Calculated properties

Crystal, Space group, Case, Theory, Result
Y₃TaN₄, "Cmmm, no. 65", (201) face, RPBE, adsorption energy of O by RPBE -1.138 eV
ZrFe₅Si₃, "Pnma, no. 62", "(312) face, slab: large", RPBE, adsorption energy of O by RPBE -1.597 eV
Fe3In3Si2, P-1, (010) surface, RPBE, adsorption energy of O by RPBE 0.08 eV; adsorption energy of N by RPBE 0.07 eV; adsorption energy of N less that of O by RPBE -0.004 eV
MnCuAl₂, "I4/mmm, no. 139", "(112) face, slab: large", RPBE, adsorption energy of O by RPBE -0.343 eV
La2Fe2Co15, R-3m, (10-11) surface, RPBE, adsorption energy of O by RPBE -1.113 eV
rock-salt zirconium(IV) carbide, -, "(100) face, slab: large", RPBE, adsorption energy of O by RPBE -0.06 eV; adsorption energy of OH by RPBE 0.15 eV; adsorption energy of O less that of OH by RPBE -0.21 eV
TiTaN, P3m1, (01-11) surface, RPBE, adsorption energy of O by RPBE -2.99 eV; adsorption energy of CO by RPBE -2.35 eV; adsorption energy of O less that of CO by RPBE -0.64 eV
MgCo, "Fd3̄m, no. 227", (111) face, RPBE, adsorption energy of O by RPBE -1.514 eV
Fe7Al3, C2/m, (510) surface, RPBE, adsorption energy of O by RPBE -0.643 eV
ZrCd, P4/nmm, "(102) surface, slab: large", RPBE, adsorption energy of O by RPBE -3.19 eV
ZrNbB₂, "Amm2, no. 38", "(010) face, slab: large", RPBE, adsorption energy of O by RPBE -2.797 eV
NbPtGe, "Pnma, no. 62", (210) face, RPBE, adsorption energy of O by RPBE -1.00 eV
Fe4Co5, I4/mmm, "(110) surface, slab: large", RPBE, adsorption energy of O by RPBE -0.379 eV
Ni2Mo3Se4, P-1, (100) surface, RPBE, adsorption energy of O by RPBE 0.88 eV; adsorption energy of CO by RPBE -1.04 eV; adsorption energy of O less that of CO by RPBE 1.92 eV
Ba3Ru2O9, R-3m, (10-14) surface, RPBE, adsorption energy of O by RPBE 2.70 eV
MnPtAl, P63/mmc, (0001) surface, RPBE, adsorption energy of O by RPBE 0.532 eV